{"compound": "Ta3MoAsP3", "space_group": "Amm2, orthorhombic", "system": "substitutional vanadium impurity at the Mo site, 25% V", "method": "PBEsol+DMFT", "max. long-lived d moment (PM state) [μB]": 0.202, "highest instantaneous on-site magnetic moment of the d electrons [μB]": 1.873}
{"compound": "K2FeRuO6", "space_group": "R-3m", "method": "PBEsol+DMFT", "max. long-lived d moment (PM state) [μB]": 3.685, "highest instantaneous on-site magnetic moment of the d electrons [μB]": 3.865}
{"compound": "MnCo2Sn", "space_group": "Fm-3m, cubic", "method": "PBEsol+DMFT", "max. long-lived d moment (PM state) [μB]": 3.512, "highest instantaneous on-site magnetic moment of the d electrons [μB]": 3.669}
{"compound": "MgMn2Rh3", "space_group": "P4/mmm, tetragonal", "system": "substitutional Sn impurity at the Mg site (SnMg), 1 in 4", "method": "PBEsol+DMFT", "max. long-lived d moment (PM state) [μB]": 3.865, "highest instantaneous on-site magnetic moment of the d electrons [μB]": 3.987}
{"compound": "CoCu2Al3", "space_group": "P3m1, trigonal", "method": "PBEsol+DMFT", "max. long-lived d moment (PM state) [μB]": 0.329, "highest instantaneous on-site magnetic moment of the d electrons [μB]": 1.388}
{"compound": "Ti4IrCo", "space_group": "P4/mmm, tetragonal", "method": "PBEsol+DMFT", "max. long-lived d moment (PM state) [μB]": 0.249, "highest instantaneous on-site magnetic moment of the d electrons [μB]": 1.647, "quasiparticle mass renormalization": 1.267}
{"compound": "Ir3Co5", "space_group": "I4/mmm, tetragonal", "system": "neutral Co on the Ir site (CoIr) (next to 8 Co and 4 Ir), 32-atom cell", "method": "PBEsol+DMFT", "max. long-lived d moment (PM state) [μB]": 0.866, "highest instantaneous on-site magnetic moment of the d electrons [μB]": 1.686}
{"compound": "Fe2Al", "space_group": "P-3m1, trigonal", "system": "(0001) surface, 5.1 Å film", "method": "PBEsol+DMFT", "max. long-lived d moment (PM state) [μB]": 2.072, "highest instantaneous on-site magnetic moment of the d electrons [μB]": 2.410}
{"compound": "HfTiTa2Se8", "space_group": "P-1, triclinic", "method": "PBEsol+DMFT", "max. long-lived d moment (PM state) [μB]": 0.177, "highest instantaneous on-site magnetic moment of the d electrons [μB]": 1.517, "quasiparticle mass renormalization": 1.068}
{"compound": "MnFe2Al", "space_group": "I4/mmm, tetragonal", "method": "PBEsol+DMFT", "max. long-lived d moment (PM state) [μB]": 2.336, "highest instantaneous on-site magnetic moment of the d electrons [μB]": 2.793}
{"compound": "V3PO7", "system": "(11-20)-cut slab, about 8 Å thick (on the ordered crystal's own axes), with Ti for the outermost V", "method": "PBEsol+DMFT", "max. long-lived d moment (PM state) [μB]": 2.915, "highest instantaneous on-site magnetic moment of the d electrons [μB]": 3.002}
{"compound": "MnPt12In3", "space_group": "P4/mmm", "system": "neutral In vacancy (site 1 of 2), 32-atom cell", "method": "PBEsol+DMFT", "max. long-lived d moment (PM state) [μB]": 3.877, "highest instantaneous on-site magnetic moment of the d electrons [μB]": 3.986}